Calculations on rubidium copper telluride (RbCuTe) (Pmma, no. 51) with r²SCAN+rVV10 yield a volume of 33.7 Å3/atom. Calculations on K2HgTe2 (I4/mmm) with r²SCAN+rVV10 yield a calculated electronic band gap of 1.66 eV. Calculations on Na2TeI2Cl4 (C2/m) with r²SCAN+rVV10 yield a low-frequency dielectric constant of 12.2. With r²SCAN+U, we obtain for lithium lanthanum iron oxide (LiLa2FeO6) (R-3, no. 148) a ferroelectric double-well depth of 0.0 meV/atom and a polarisation switching energy barrier Eb of 0.0 meV/atom. With r²SCAN+rVV10, we obtain for K3AuO (Pm-3m) a mass density of 3.95 g/cm³, a formation energy with respect to competing phases of 31 meV/atom and an atomisation energy per atom of 2.69 eV per atom. With r²SCAN, we obtain for lithium vanadium oxide (Li3VO4) (P6_3mc, no. 186) a high-frequency relative permittivity of 3.02, a lowest Γ-point optical vibrational wavenumber of 146 cm-1 and a highest zone-centre phonon wavenumber with the longitudinal-optical (LO) correction of 931 cm-1. Calculations on Ti2Au2Cd5 (I4/mmm) (pair: Au Cd) with PET-MAD, in a cluster expansion on structures that the potential relaxed and DFT didn't (remark: or higher) yield a T for full site disorder (MLIP-based CE) of 4000 K. Calculations on lithium radium phosphide (LiRaP) (P4/nmm, no. 129) with r²SCAN+rVV10 yield a mass density of 5.63 g/cm³, a formation energy with respect to competing phases of -31 meV/atom and an atomisation energy per atom of 3.28 eV per atom. With r²SCAN, we obtain for the Ni-Pd-Zn compound NiPdZn2 (I4/mmm, no. 139) a ρ(300 K) for 8 nm × 8 nm wire from r2SCAN of 11.1 uOhm cm. Calculations on LiBF4 (Cmcm, no. 63) with HSE06 yield a calculated lowest direct bandgap of 11.30 eV. Calculations on the Li-Pd-Bi compound Li4Pd3Bi3 (I-4m2, no. 119) with r²SCAN, for the best-conducting or the mean polarisation yield a lowest plasmon energy for the electric field along the most conductive direction or averaged over directions of 2.56 eV. With r²SCAN+rVV10, we obtain for francium lead oxide (Fr2Pb2O3) (I2_13, no. 199) a volume of 27.3 Å3/atom. With HSE06, we obtain for SrHgTeS (Cmc2_1, no. 36) a calculated electronic band gap of 1.32 eV. With r²SCAN, for the best-conducting or the mean polarisation, we obtain for the Ba-V-Pt compound Ba3VPt4 (I-43m, no. 217) (wavelength: 633, thickness: 10) a lowest plasmon energy for the electric field along the most conductive direction or averaged over directions of 9.55 eV. Calculations on Hf2CdN (P63/mmc) with r²SCAN yield a magnetic moment of 0.00 μB per atom. With r²SCAN, we obtain for technetium ruthenium rhodium boride (TcRu2RhB6) (P-6m2, no. 187) (wavelength: 633, thickness: 10) a chroma in the L*a*b* color space of 2, a solar absorptance of a flat surface of 52 %, a visible light transmission (VLT) at 10 nm film thickness of 27 %, a hyperbolic bandwidth of 0.00 eV and a reflectivity difference ΔR between polarisations at λ = 633 nm of 2 points. With r²SCAN+rVV10, we obtain for Zn2Te3O8 (C2/c) a highest value of the Brillouin figure n⁷p²/(ρv) of 400.6 10⁻⁹ m² s/kg, a pressure coefficient of the mean refractive index of 13.76 10⁻³ per GPa, a maximum stress-optic coefficient of 12.62 per TPa and a maximum acousto-optical figure of merit n⁶p²/(ρv³) for longitudinal sound waves of 14.9 10⁻¹⁵ s³/kg. With LDA, of the electrons alone, at long wavelengths, we obtain for Mg(SCN)2 (C2/m) a refraction index of 1.983 and a birefringence of 0.587. Calculations on the Ti-Ga compound Ti3Ga5 (Pmmm, no. 47) with r²SCAN yield an E_f of -0.48 eV per atom. Calculations on lithium yttrium sulfide (LiYS2) (I4_1/amd, no. 141) with r²SCAN yield a DOS effective mass of electrons mde of 0.57 m₀, an electron effective mass in the lightest direction of 0.33 m₀, an electron effective mass in the heaviest direction of 1.11 m₀, an energy separation to the next conduction band at the CBM of 1.11 eV, a hole density-of-states effective mass of 1.38 m₀ and a smallest principal effective mass of holes of 0.91 m₀. With r²SCAN, we obtain for magnesium iridium hydride (MgIrH) (P4/mmm, no. 123) a mass density of 11.02 g/cm³, a formation energy with respect to competing phases of 91 meV/atom, an atomisation energy per atom of 4.05 eV per atom and a total density of states (TDOS) at EF of 0.28 per eV per atom. With r²SCAN, we obtain for Mg4O3(CN2) (R-3m, no. 166) a VB1–VB2 splitting at the VBM of 0.00 eV, a minimum CB to CB+1 separation ΔE_min around the CBM of 1.48 eV and a minimum splitting between the top two valence bands near the VBM of 0.00 eV. With r²SCAN+U, we obtain for zincochromite (ZnCr2O4) a calculated electronic band gap of 3.09 eV. Calculations on Rb2GeTeSe2 (C2/m, no. 12) with r²SCAN+rVV10 yield a pressure coefficient of the mean refractive index of 72.54 10⁻³ per GPa, a maximum stress-optic coefficient of 151.6 per TPa, a maximum acousto-optical figure of merit n⁶p²/(ρv³) for longitudinal sound waves of 488.96 10⁻¹⁵ s³/kg and a highest value of the Brillouin figure n⁷p²/(ρv) of 1522.7 10⁻⁹ m² s/kg.